the aqueous cleavage of the Si-Si bond of SiH2F-SiH3 (a cluster model of silicon) by HF2⁻, 3 further explicit waters, etchant at 1 mol/L, associative path / ωB97M-V/SMD//B3LYP-D4 (remark: this method missed its lab check) / electronic energy of the entrance-channel complex relative to the separated-reactant asymptote: -28.2 kJ/mol / electronic energy of formation of the first intermediate (adduct) from the isolated reactants: -53.2 kJ/mol / electronic energy of TS2 (Si–Si bond cleavage) relative to separated reactants: 15.6 kJ/mol / electronic energy of the post-cleavage intermediate Int2 (new ligand on the central atom) relative to the separated-reactant asymptote: 8.8 kJ/mol / electronic energy of the third transition state relative to the separated reactants (Si-F forms and H transfer): 10.7 kJ/mol / electronic energy of the third intermediate relative to the separated reactants (with the bond broken and a new group on the center): -17.6 kJ/mol
Si–Ge bond cleavage in SiH(GeH₃)(OH)-GeH₃ (a cluster model of SiGe) by F⁻ in aqueous solution, extra explicit waters: 3, etchant: 1 M, mechanism: associative / ωB97M-V/SMD//B3LYP-D4 (remark: this method missed its lab check) / electronic energy of the entrance-channel complex relative to the separated-reactant asymptote: -48.0 kJ/mol / electronic energy of TS1 (Si–F bond formation) relative to the isolated reactants: -31.3 kJ/mol / electronic energy of formation of the first intermediate (adduct) from the isolated reactants: -45.0 kJ/mol / electronic energy ΔE of the second TS (rupture of the Si–Ge bond) measured from the separated reactants: -36.9 kJ/mol / electronic energy of the post-cleavage intermediate Int2 (new ligand on the central atom) relative to the separated-reactant asymptote: -41.9 kJ/mol / electronic energy of the third saddle point (H transfer) relative to the separated-reactant limit: -15.5 kJ/mol
aqueous cleavage of the Si-Cl bond of Si(OSiH3)3-Cl (a cluster model of SiO2 with leftover Cl) by water, microsolvated by 3 additional waters, in pure water, direct adduct-free channel / ωB97M-V/SMD//B3LYP-D4 (remark: this method missed its lab check) / electronic energy of the entrance-channel complex relative to the separated-reactant asymptote: -31.8 kJ/mol / electronic energy of the transition state relative to the separated reactants (Si-O forms, Si-Cl breaks and 2 H transfers): -9.5 kJ/mol / electronic energy ΔE of the product complex referenced to the free reactants: -73.5 kJ/mol
the aqueous cleavage of the Si-N bond of Si(OSi(OH)3)(OH)2-NHSiH3 (a cluster model of nitride with silica on it) by water, 3 further explicit waters, in pure water, associative path / ωB97M-V/SMD//B3LYP-D4 (remark: this method missed its lab check) / electronic energy of the entrance-channel complex relative to the separated-reactant asymptote: -62.0 kJ/mol / electronic energy of TS1 (Si–O bond formation) relative to the isolated reactants: 5.0 kJ/mol / electronic energy of formation of the first intermediate (adduct) from the isolated reactants: -9.1 kJ/mol / electronic energy of the second transition state (2 hydrogen transfers) with respect to the isolated reactants: 0.3 kJ/mol / electronic energy of the second intermediate (adduct) relative to the isolated reactants: -58.9 kJ/mol / electronic energy change from the separated reactants to transition state 3 (Si-N bond dissociation): -47.4 kJ/mol
the aqueous cleavage of the Ge-H bond of GeH(SiH3)(OH)-H (a cluster model of SiGe) by F⁻, 3 further explicit waters, etchant at 1 mol/L, associative path / ωB97M-V/SMD//B3LYP-D4 (remark: this method missed its lab check) / electronic energy of the entrance-channel complex relative to the separated-reactant asymptote: -39.5 kJ/mol / electronic energy of formation of the first intermediate (adduct) from the isolated reactants: -26.8 kJ/mol / electronic energy of the post-cleavage intermediate Int2 (new ligand on the central atom) relative to the separated-reactant asymptote: 86.5 kJ/mol / electronic energy of the third saddle point (H transfer) relative to the separated-reactant limit: 99.1 kJ/mol / electronic energy ΔE of the product complex referenced to the free reactants: -21.5 kJ/mol
reaction of the F⁻ anion with the silicon nitride model compound SiF₃-NH₂ to break the Si–N bond under aqueous conditions, extra explicit waters: 3, etchant: 1 M, mechanism: associative / ωB97M-V/SMD//B3LYP-D4 (remark: this method missed its lab check) / electronic energy of the entrance-channel complex relative to the separated-reactant asymptote: -26.7 kJ/mol / electronic energy of formation of the first intermediate (adduct) from the isolated reactants: -99.6 kJ/mol / relative electronic energy of TS2 (Si–O bond forming, separated reactants = 0): -68.0 kJ/mol / electronic energy of the second intermediate (adduct) relative to the isolated reactants: -75.0 kJ/mol / electronic energy of TS3 (2 H transfers) relative to the separated reactants: -71.0 kJ/mol / relative electronic energy of intermediate 3 (adduct, separated reactants as zero): -161.4 kJ/mol
Ti–N bond cleavage in Ti(OH)₃-NHTi(OH)₃ (a cluster model of an oxidized titanium nitride surface) by H₂SO₄ in aqueous solution, 3 extra explicit H2O, [preassociated etchant] = 1 M, via initial coordination of the entering group to the metal / ωB97M-V/SMD//B3LYP-D4 (remark: this method missed its lab check; includes the metal's uptake of water; the metal may hold too few waters; forms with a further bridge, which can be much lower, were left out) / electronic energy of the entrance-channel complex relative to the separated-reactant asymptote: -136.0 kJ/mol / electronic energy of TS1 (Ti–O bond formation) relative to the isolated reactants: -123.2 kJ/mol / electronic energy of the first intermediate (bond intact, new non-water ligand on the metal) relative to the separated reactants: -172.3 kJ/mol / relative electronic energy of TS2 (Ti–O bond forming, separated reactants = 0): -150.7 kJ/mol / electronic energy change from separated reactants to the second intermediate, in which the metal has gained a ligand other than water and the bond is still intact: -172.0 kJ/mol / electronic energy ΔE of the product complex referenced to the free reactants: -212.4 kJ/mol
reaction of the OH⁻ anion with GeCl(OH)₂–OGeH₃ (model compound for GeO₂) that cleaves the Ge–O linkage in water, extra explicit waters: 3, etchant: 1 M, mechanism: associative / ωB97M-V/SMD//B3LYP-D4 (remark: this method missed its lab check) / electronic energy of the entrance-channel complex relative to the separated-reactant asymptote: -97.6 kJ/mol / ΔE_elec of TS1 (Ge–O formation, 2 H transfers) vs. separated reactants: -51.3 kJ/mol / electronic energy of formation of the first intermediate (adduct) from the isolated reactants: -129.9 kJ/mol / electronic energy of the second transition state (2 hydrogen transfers) with respect to the isolated reactants: -54.5 kJ/mol / electronic energy of the second intermediate (adduct) relative to the isolated reactants: -68.2 kJ/mol / electronic energy change from the separated reactants to transition state 3 (Ge-O bond dissociation): -67.1 kJ/mol
aqueous cleavage of the Ga-O bond of Ga(OH)2(H2O)-OSn(OH)3 (a cluster model of an oxide of In, Ga, Zn or Sn, such as IGZO or ITO) by oxalic acid, microsolvated by 3 extra waters, 1 mol/L etchant, metal binds the entering ligand first / ωB97M-V/SMD//B3LYP-D4 (remark: this method missed its lab check; includes the metal's uptake of water; the metal may hold too few waters; forms with a further bridge, which can be much lower, were left out) / electronic energy of the entrance-channel complex relative to the separated-reactant asymptote: -152.4 kJ/mol / electronic energy of TS1 (Ga–O bond formation) relative to the isolated reactants: -142.7 kJ/mol / electronic energy of the first intermediate (bond intact, new non-water ligand on the metal) relative to the separated reactants: -170.3 kJ/mol / relative electronic energy of TS2 (Ga–O bond forming, separated reactants = 0): -158.6 kJ/mol / electronic energy change from separated reactants to the second intermediate, in which the metal has gained a ligand other than water and the bond is still intact: -219.1 kJ/mol / electronic energy change from the separated reactants to transition state 3 (Ga-O bond dissociation): -160.4 kJ/mol
acidic hydrolysis of the Si-Si bond of SiH(SiH₃)(OH)-SiH₃ (Si cluster model) by H₃O⁺(aq), extra explicit waters: 3, etchant: 1 M, mechanism: associative / ωB97M-V/SMD//B3LYP-D4 (remark: this method missed its lab check; probably too high, as the hydronium must stay beside the bond) / electronic energy of the entrance-channel complex relative to the separated-reactant asymptote: -33.0 kJ/mol / electronic energy of the first transition state (Si–O bond formation with hydrogen transfer) with respect to the isolated reactants: -4.7 kJ/mol / electronic energy of the second transition state relative to the separated reactants (Si-Si breaks and 2 H transfers): 85.2 kJ/mol / electronic energy ΔE of the product complex referenced to the free reactants: -112.9 kJ/mol
Hf–N bond cleavage in Hf(OH)₃-NH₂ (a cluster model of an oxidized hafnium nitride surface) by HF in aqueous solution, microsolvated by 3 extra waters, 1 mol/L etchant, metal binds the entering ligand first / ωB97M-V/SMD//B3LYP-D4 (remark: this method missed its lab check; includes the metal's uptake of water; the metal may hold too few waters) / electronic energy of the entrance-channel complex relative to the separated-reactant asymptote: -193.1 kJ/mol / electronic energy of TS1 (Hf–F bond formation) relative to the isolated reactants: -164.7 kJ/mol / electronic energy of the uncleaved intermediate with a new non-water group attached to the metal, relative to the sum of the isolated reactant energies: -227.7 kJ/mol / electronic energy ΔE of the second TS (rupture of the Hf–N bond) measured from the separated reactants: -171.8 kJ/mol / electronic energy ΔE of the product complex referenced to the free reactants: -222.7 kJ/mol
aqueous-phase reaction of F⁻ with Si(OH)₃-SiH₃ (Si cluster model) that breaks the Si-Si bond, no further explicit waters, etchant at 1 mol/L, associative path / ωB97M-V/SMD//B3LYP-D4 (remark: this method missed its lab check; with so few waters the separated reactants lie too high, so the etchant seems too reactive) / electronic energy of the entrance-channel complex relative to the separated-reactant asymptote: -59.3 kJ/mol / electronic energy of TS1 (Si–F bond formation) relative to the isolated reactants: -55.0 kJ/mol / electronic energy of formation of the first intermediate (adduct) from the isolated reactants: -85.7 kJ/mol / electronic energy of TS2 (Si–Si bond cleavage) relative to separated reactants: -67.0 kJ/mol / electronic energy of the post-cleavage intermediate Int2 (new ligand on the central atom) relative to the separated-reactant asymptote: -74.3 kJ/mol / electronic energy of the third saddle point (H transfer) relative to the separated-reactant limit: -63.0 kJ/mol
cleavage of the Ge–Ge bond in Ge(GeH₃)(OH)₂-GeH₃ (Ge cluster model) by HF in aqueous solution, extra explicit waters: 3, etchant: 1 M, mechanism: associative / ωB97M-V/SMD//B3LYP-D4 (remark: this method missed its lab check) / electronic energy of the entrance-channel complex relative to the separated-reactant asymptote: -42.5 kJ/mol / ΔE_elec of TS1 (Ge–F formation, 2 H transfers) vs. separated reactants: 5.6 kJ/mol / electronic energy of formation of the first intermediate (adduct) from the isolated reactants: -1.4 kJ/mol / electronic energy of TS2 (Ge–Ge bond cleavage) relative to separated reactants: 69.5 kJ/mol / electronic energy of the post-cleavage intermediate Int2 (new ligand on the central atom) relative to the separated-reactant asymptote: 69.5 kJ/mol / electronic energy of TS3 (2 H transfers) relative to the separated reactants: 91.7 kJ/mol
aqueous-phase reaction of F⁻ with SiH₂(OH)-Si(OH)₃ (Si cluster model) that breaks the Si-Si bond, extra explicit waters: 3, etchant: 1 M, mechanism: associative / ωB97M-V/SMD//B3LYP-D4 (remark: this method missed its lab check) / electronic energy of the entrance-channel complex relative to the separated-reactant asymptote: -72.9 kJ/mol / electronic energy of formation of the first intermediate (adduct) from the isolated reactants: -62.9 kJ/mol / electronic energy of TS2 (Si–Si bond cleavage) relative to separated reactants: -9.7 kJ/mol / electronic energy of the post-cleavage intermediate Int2 (new ligand on the central atom) relative to the separated-reactant asymptote: -19.8 kJ/mol / electronic energy of TS3 (2 H transfers) relative to the separated reactants: 2.3 kJ/mol / electronic energy ΔE of the product complex referenced to the free reactants: -190.0 kJ/mol
Si–O bond cleavage in Si(OH)₃-OSiH₃ (a cluster model of SiO₂) by HF together with H₃O⁺ in aqueous solution, 3 additional explicit water molecules, 1 M preassociated etchant, associative pathway / ωB97M-V/SMD//B3LYP-D4 (remark: this method missed its lab check) / electronic energy of the entrance-channel complex relative to the separated-reactant asymptote: -43.2 kJ/mol / electronic energy of the first transition state (Si–F bond formation with hydrogen transfer) with respect to the isolated reactants: -17.4 kJ/mol / electronic energy of formation of the first intermediate (adduct) from the isolated reactants: -37.6 kJ/mol / E_el(TS2, H transfer) − E_el(separated reactants): -29.3 kJ/mol / electronic energy of the second intermediate (adduct) relative to the isolated reactants: -41.2 kJ/mol / electronic energy change from the separated reactants to transition state 3 (Si-O bond dissociation): -36.6 kJ/mol
aqueous cleavage of the B-N bond of B(OH)2-NHBH2 (a cluster model of boron nitride) by HF2⁻, extra explicit waters: 3, etchant: 1 M, mechanism: associative / ωB97M-V/SMD//B3LYP-D4 (remark: this method missed its lab check) / electronic energy of the entrance-channel complex relative to the separated-reactant asymptote: -41.0 kJ/mol / electronic energy of TS1 (B–F bond formation) relative to the isolated reactants: -6.9 kJ/mol / electronic energy of formation of the first intermediate (adduct) from the isolated reactants: -35.4 kJ/mol / E_el(TS2, H transfer) − E_el(separated reactants): 7.2 kJ/mol / electronic energy of the second intermediate (adduct) relative to the isolated reactants: -8.1 kJ/mol / electronic energy change from the separated reactants to transition state 3 (B-N bond dissociation): -9.3 kJ/mol